r2SCAN predicts that Ca5In2Si2 in Cmce has a density of states at the Fermi energy of 0.63 per eV per atom. r2SCAN predicts that Y3Rh2Cu in P4/mmm, No. 123 has a density of states at the Fermi energy of 0.62 per eV per atom. r2SCAN gives Ca2YCu2Al7 in R-3m, No. 166 a density of states at the Fermi energy of 0.36 per eV per atom. r2SCAN predicts that Zr3TiO in Pm-3m, No. 221 has a density of states at the Fermi energy of 0.80 per eV per atom. r2SCAN gives Cu2NiSi in P4/mmm, No. 123 a density of states at the Fermi energy of 0.43 per eV per atom. r2SCAN gives MoPt2-type CrNi2 in Immm, No. 71 a density of states at the Fermi energy of 0.92 per eV per atom. r2SCAN gives VW5Cr4 in P4/mmm a density of states at the Fermi energy of 0.53 per eV per atom. r2SCAN predicts that Ba5Ga4 in C2/m, No. 12 has a density of states at the Fermi energy of 0.51 per eV per atom.